Within SCAN, B3 CaO is found to have a ΔE relative to the B1 phase of 273.5 meV atom⁻¹.
zinc-blende SrO was studied in DFT-r2SCAN, where its ΔE relative to the B1 phase equals 210.5 meV atom⁻¹.